When Ti$_{2}$Nb$_{2}$CN$_{3}$ (space group P4mm) is calculated with DFT-LDA, the DOS within ~0.4 eV of E$_{F}$ is 0.444 states/eV per atom.

When rhodium-site ruthenium (Ru$_{\mathrm{Rh}}$) in Ti$_{2}$Fe$_{2}$RhPtAl$_{2}$ (space group P$\bar{4}$m2) (1 out of 4) is calculated with GGA-PBEsol (remark: doubtful: the cells may be in different spin or electronic states, so their differences needn't come from the stated change), the DOS within ~0.4 eV of E$_{F}$ is 0.416 states/eV per atom, the spin polarisation of the electronic states near the Fermi level is 7.81 %, the net μ$_{spin}$ per cell is 0.503 μB and the maximum site-projected spin moment is 0.672 μB.

When a neutral Ta vacancy in Ta2Mn3Ge (space group P63/mmc) (36-atom cell) is calculated with HSE12s, the DOS within ~0.4 eV of E$_{F}$ is 0.621 states/eV per atom, the spin polarisation of the electronic states near the Fermi level is 10.63 %, the net μ$_{spin}$ per cell is 62.71 μB and the maximum site-projected spin moment is 3.970 μB.

We ran r2SCAN+SOC on Ti3Nb2W2N7 (space group P3m1) and found that its DOS within ~0.4 eV of E$_{F}$ is 0.358 states/eV per atom.

We ran r²SCAN on Zr$_{2}$Zn$_{3}$Al$_{3}$ (space group Pmmm) and found that its DOS within ~0.4 eV of E$_{F}$ is 0.266 states/eV per atom.

When zirconium-site tungsten (W$_{\mathrm{Zr}}$) in ZrNi$_{2}$Al$_{5}$ (space group I4/mmm) (1 out of 5) is calculated with GGA-PBEsol, the DOS within ~0.4 eV of E$_{F}$ is 0.296 states/eV per atom.

We ran r²SCAN on Ta substituting for Ca in CaMgSn6 (space group P4/mmm) (1 in 4) and found that its DOS within ~0.4 eV of E$_{F}$ is 0.430 states/eV per atom.

We ran MVS on a neutral vacant rhodium site (Va$_{\mathrm{Rh}}$) in Ru$_{3}$RhAl$_{4}$ (space group I4/mmm) (simulation box of 40 atoms) and found that its DOS within ~0.4 eV of E$_{F}$ is 0.572 states/eV per atom.

We ran GGA-PBEsol on Zr substituting for Ti (site 1 of 6) in Ti6V2CN3 (space group Cm) (1 in 18) and found that its DOS within ~0.4 eV of E$_{F}$ is 0.620 states/eV per atom.

We ran GGA-PBEsol on copper-site palladium (Pd$_{\mathrm{Cu}}$) in CuHf$_{2}$Bi$_{3}$ (space group P$\bar{4}$m2) (1 out of 4) and found that its DOS within ~0.4 eV of E$_{F}$ is 0.579 states/eV per atom.

When indium-site lead (Pb$_{\mathrm{In}}$) in MnPd$_{6}$In (space group P4/mmm) (1 out of 4) is calculated with AM05, the DOS within ~0.4 eV of E$_{F}$ is 0.834 states/eV per atom, the spin polarisation of the electronic states near the Fermi level is 7.48 %, the net μ$_{spin}$ per cell is 16.91 μB and the maximum site-projected spin moment is 3.786 μB.

We ran DFT-LDA on chromium-site arsenic (As$_{\mathrm{Cr}}$) in rock-salt chromium nitride (space group Fm$\bar{3}$m) (1 out of 16) (remark: not the ground state) and found that its DOS within ~0.4 eV of E$_{F}$ is 1.011 states/eV per atom, its spin polarisation of the electronic states near the Fermi level is 51.04 %, its net μ$_{spin}$ per cell is 31.38 μB and its maximum site-projected spin moment is 2.108 μB.

We ran HISS on Sc$_{7}$Rh$_{2}$Se$_{2}$ (space group Imm2) and found that its DOS within ~0.4 eV of E$_{F}$ is 0.422 states/eV per atom.

We ran HISS on a neutral lanthanum-on-yttrium antisite (La$_{\mathrm{Y}}$) (site 1 of 2) in La$_{12}$Y$_{3}$In (space group P4/mmm) (simulation box of 32 atoms) and found that its DOS within ~0.4 eV of E$_{F}$ is 1.151 states/eV per atom.

When a neutral tungsten-on-vanadium antisite (W$_{\mathrm{V}}$) (site 2 of 3) in V$_{5}$W$_{11}$ (space group P4/mmm) (simulation box of 32 atoms) is calculated with r²SCAN, the DOS within ~0.4 eV of E$_{F}$ is 0.450 states/eV per atom.

We ran r²SCAN on iron-site cobalt (Co$_{\mathrm{Fe}}$) in BaFeO$_{3}$ (space group Pm$\bar{3}$m) (dopant: Co, 25%) and found that its DOS within ~0.4 eV of E$_{F}$ is 0.302 states/eV per atom, its spin polarisation of the electronic states near the Fermi level is -39.18 %, its net μ$_{spin}$ per cell is 14.51 μB and its maximum site-projected spin moment is 3.165 μB.

We ran DFT-LDA on Sn substituting for Bi (site 2 of 2) in IrBi2O6 (space group Pc) (12.5% Sn) (remark: doubtful: the cells may differ in a second way, such as a distortion that only some of them made, so their differences needn't come from the stated change) and found that its DOS within ~0.4 eV of E$_{F}$ is 0.514 states/eV per atom.

We ran HSE on lead on a lattice site (Pb$_{\mathrm{W}}$) in tungsten (space group Im$\bar{3}$m) (1 out of 54) (remark: doubtful) and found that its DOS within ~0.4 eV of E$_{F}$ is 0.353 states/eV per atom.

We ran r2SCAN+SOC on Pd$_{6}$CuIn$_{5}$ (space group C2/m) and found that its DOS within ~0.4 eV of E$_{F}$ is 0.360 states/eV per atom.

When neutral interstitial xenon (Xe$_{\mathrm{i}}$) in Ca$_{2}$Ir$_{3}$AuGe$_{4}$ (space group P$\bar{4}$m2) (simulation box of 30 atoms) is calculated with GGA-PBEsol, the DOS within ~0.4 eV of E$_{F}$ is 0.429 states/eV per atom.

We ran HSE on Mn substituting for Ir in Ca3Ir2Ge4 (space group C2/m) (1 in 8) and found that its DOS within ~0.4 eV of E$_{F}$ is 0.337 states/eV per atom, its spin polarisation of the electronic states near the Fermi level is -2.63 %, its net μ$_{spin}$ per cell is 3.603 μB and its maximum site-projected spin moment is 3.798 μB.

We ran HISS on Mn$_{3}$Rh$_{2}$Se$_{8}$ (space group C2/m) (remark: not the ground state) and found that its DOS within ~0.4 eV of E$_{F}$ is 0.128 states/eV per atom, its spin polarisation of the electronic states near the Fermi level is 97.94 % and its maximum site-projected spin moment is 4.673 μB.

We ran DFT-LDA on neutral interstitial oxygen (O$_{\mathrm{i}}$) in Sc$_{2}$Pt$_{3}$Al (space group R$\bar{3}$m) (simulation box of 24 atoms) and found that its DOS within ~0.4 eV of E$_{F}$ is 0.519 states/eV per atom.

When Ni substituting for Si in 1T-SiTe2 (space group P-3m1) (1 in 9) is calculated with HSE (remark: doubtful), the DOS within ~0.4 eV of E$_{F}$ is 0.251 states/eV per atom.

We ran r²SCAN on lanthanum-site strontium (Sr$_{\mathrm{La}}$) in CaLaPd$_{5}$P$_{2}$ (space group P4/mmm) (1 out of 4) and found that its DOS within ~0.4 eV of E$_{F}$ is 0.259 states/eV per atom.

We ran r2SCAN+SOC on Ga substituting for In in Nb3In (space group P4/mmm) (1 in 8) and found that its DOS within ~0.4 eV of E$_{F}$ is 0.619 states/eV per atom.

When Ta2AlC MAX phase (space group P63/mmc) is calculated with MS-PBEl, the DOS within ~0.4 eV of E$_{F}$ is 0.304 states/eV per atom.

We ran DFT-LDA on Ag$_{4}$Cu$_{3}$ (space group R$\bar{3}$m) and found that its DOS within ~0.4 eV of E$_{F}$ is 0.279 states/eV per atom.

When Mn substituting for Co (site 5 of 7) in Co7Ni2Cu (space group P3m1) (14.3% Mn) is calculated with r²SCAN, the DOS within ~0.4 eV of E$_{F}$ is 0.756 states/eV per atom, the spin polarisation of the electronic states near the Fermi level is -50.89 %, the net μ$_{spin}$ per cell is 15.1 μB and the maximum site-projected spin moment is 3.125 μB.

We ran HSE on cobalt-site nickel (Ni$_{\mathrm{Co}}$) in TaRhCo$_{4}$ (space group F$\bar{4}$3m) (1 out of 16) (remark: doubtful: the cells may be in different spin or electronic states, so their differences needn't come from the stated change) and found that its DOS within ~0.4 eV of E$_{F}$ is 0.315 states/eV per atom, its spin polarisation of the electronic states near the Fermi level is -21.37 %, its net μ$_{spin}$ per cell is 30.55 μB and its maximum site-projected spin moment is 2.193 μB.

When fluorine-site sulfur (S$_{\mathrm{F}}$) (site 2 of 3) in Pd$_{2}$F$_{5}$ (space group P$\bar{1}$) (1 out of 20) is calculated with AM05, the DOS within ~0.4 eV of E$_{F}$ is 0.546 states/eV per atom.

When tantalum-site cobalt (Co$_{\mathrm{Ta}}$) (6-fold site) in epsilon-tantalum nitride (space group P$\bar{6}$2m) (1 out of 18) is calculated with HSE12s, the DOS within ~0.4 eV of E$_{F}$ is 0.110 states/eV per atom.